DFT results

Q: What does SCAN+rVV10 give for MgSc$_2$SiO$_6$ (space group No. 148)?
A: The effective mass of electrons is 1.84 m_0.

Q: What does r2SCAN give for Pt5Ge (space group P-1)?
A: The unit-cell parameter a is 4.093 Å, the lattice constant b is 4.885 Å, the c is 5.585 Å, the ρ$_{calc}$ is 18.89 g/cm3, the mean distance to the closest neighbouring atom is 2.563 Å and the average distance between Ge and its 12 nearest neighbours is 2.778 Å.

Q: What does rSCAN give for NbPt$_3$ (space group No. 194)?
A: The density of electronic states g(E) within roughly 0.4 eV on either side of the Fermi level is 0.572 states/eV per atom.

Task: estimate the HSE06 result for Ga7Sn3 (space group C2/m).
Answer: E$_f$ 0.1 eV atom⁻¹